Calculated properties

The hydrogen-vacancy pair (H_i–V_O) in monoclinic O2Zr (space group P21/c) (+1 charge state, on the oxygen site with 3 zirconium neighbors between 2.05 and 2.16 Å) was studied in r2SCAN meta-GGA (remark: such values missed their lab check; the H fills the vacancy), where its initial-state O 1s BE shift vs. pristine bulk (one atom, 3.3 Å from defect center) equals 0.17 eV, its initial-state O 1s BE shift vs. pristine bulk (one atom, 3.6 Å from defect center) equals 0.19 eV, its initial-state O 1s BE shift vs. pristine bulk (one atom, 4.0 Å from defect center) equals 0.32 eV, its initial-state O 1s BE shift vs. pristine bulk (one atom, 4.2 Å from defect center) equals 0.25 eV and its initial-state O 1s BE shift vs. pristine bulk (one atom, 4.3 Å from defect center) equals 0.34 eV.
Mercury on the indium site (Hg_In) in cubic In2O3 (-1 charge state, on the indium site with 6 oxygen neighbors between 2.13 and 2.23 Å) was studied in r2SCAN meta-GGA (remark: such values missed their lab check), where its initial-state O 1s core-level binding-energy shift relative to the perfect crystal, averaged over 2 atoms 2.2 Å from the defect center equals -0.46 eV, its initial-state ΔEB(O 1s) w.r.t. perfect crystal (avg. of 2 atoms at r = 2.4 Å from defect center, lower-valued of 2 site types at this r) equals -0.60 eV and its initial-state ΔEB(O 1s) w.r.t. perfect crystal (avg. of 2 atoms at r = 2.4 Å from defect center, higher-valued of 2 site types at this r) equals -0.51 eV.
An interstitial boron atom (B_i) in alpha-quartz O2Si (space group P3221) (net charge +1 e) was studied in r2SCAN meta-GGA (remark: such values missed their lab check), where its O 1s binding energy shift from the defect-free crystal in the initial-state approximation, for one atom 3.0 Å from the defect centre (highest value of 3 site types at this distance) equals 1.38 eV, its initial-state O 1s BE shift vs. pristine bulk (one atom at 3.1 Å from the defect center, lower-valued of 2 distinct environments there) equals 0.81 eV, its initial-state O 1s core-level binding energy shift relative to the pristine crystal for an atom 3.1 Å from the defect center (higher value of 2 inequivalent site types at that distance) equals 1.28 eV, its initial-state O 1s BE shift vs. pristine bulk (one atom, 3.2 Å from defect center) equals 0.82 eV and its initial-state O 1s core-level binding-energy shift relative to the perfect crystal, averaged over 2 atoms 4.7 Å from the defect center equals 1.29 eV.
Hf on In's site next to interstitial O in InGaZnO4 (space group P2/m) (Ga and Zn ordered in rows, charge +1, on the In site with 6 O at 2.17 to 2.23 Å and the O site with 1 Ga at 1.94 Å and 3 In at 2.21 to 2.23 Å) was studied in r2SCAN meta-GGA (remark: such values missed their lab check), where its initial-state O 1s BE shift vs. pristine bulk (one atom, 1.1 Å from defect center) equals 1.69 eV, its initial-state O 1s BE shift vs. pristine bulk (one atom, 2.1 Å from defect center) equals 1.62 eV, its initial-state O 1s core-level binding-energy shift relative to the perfect crystal, averaged over 2 atoms 2.2 Å from the defect center equals 0.22 eV, its initial-state O 1s core-level binding-energy shift relative to the perfect crystal, averaged over 2 atoms 2.3 Å from the defect center equals 0.38 eV, its initial-state O 1s BE shift vs. pristine bulk (one atom at 3.1 Å from the defect center, lower-valued of 2 distinct environments there) equals 0.17 eV and its initial-state O 1s core-level binding energy shift relative to the pristine crystal for an atom 3.1 Å from the defect center (higher value of 2 inequivalent site types at that distance) equals 0.28 eV.